DFT results

When the reaction H2O(g) → O(surface) + H2(g) on initially bare NiSi(010), in the setting Pnma, whose b is the shortest axis, after adsorbing 0.9 O per nm² (1.13 nm² cell) is calculated with r2SCAN+rVV10 (remark: not checked against measurements; a rebuilt layer, which a real surface needn't reach; the starting surface has a lower form), the ΔE$_{r}$ averaged over coverage from 0 to this value is -1.29 eV.